- BaYMn2O6 (Fm-3m): r2SCAN meta-GGA magnetic moment per atom 0.70 μ_B/atom
- WIrB4 (P-6m2): r2SCAN meta-GGA magnetic moment per atom 0.00 μ_B/atom
- NaCo3O6 (C2/m): r2SCAN+U magnetic moment per atom 0.00 μ_B/atom
- cesium iron oxide Cs6Fe2O5 (C2/m, monoclinic): r2SCAN meta-GGA magnetic moment per atom 0.00 μ_B/atom
- BeHF (P-4, tetragonal): r2SCAN meta-GGA magnetic moment per atom 0.00 μ_B/atom
- rubidium protactinium tungsten oxide Rb2PaWO6 (Fm-3m, cubic): HSE06 hybrid DFT magnetic moment per atom 0.00 μ_B/atom
- BaF2·H2O (Imm2, orthorhombic): r2SCAN+rVV10 magnetic moment per atom 0.00 μ_B/atom
- LiCaBi intermetallic (P-62m, hexagonal): r2SCAN+rVV10 magnetic moment per atom 0.00 μ_B/atom
- lutetium platinum arsenide LuPtAs (P63/mmc, hexagonal): r2SCAN meta-GGA magnetic moment per atom 0.00 μ_B/atom
- CeRuGa intermetallic (C2/m, monoclinic): r2SCAN meta-GGA magnetic moment per atom 0.00 μ_B/atom
- SrHgSn intermetallic (P3m1, trigonal): r2SCAN meta-GGA magnetic moment per atom 0.00 μ_B/atom
- YPt2Ga intermetallic (Cmcm, orthorhombic): r2SCAN meta-GGA magnetic moment per atom 0.00 μ_B/atom
- Ni5Ga4 intermetallic (P-31m, trigonal): r2SCAN meta-GGA magnetic moment per atom 0.00 μ_B/atom
- praseodymium rhodium silicide PrRh2Si2 (I4/mmm, tetragonal): DFT (PBE) (remark: 4f moments left out) magnetic moment per atom 0.00 μ_B/atom
- strontium beryllium oxide SrBe4O5 (C2, monoclinic): r2SCANh magnetic moment per atom 0.00 μ_B/atom
- lithium uranium oxide Li4UO5 (I4/m, tetragonal): DFT (PBEsol) magnetic moment per atom 0.00 μ_B/atom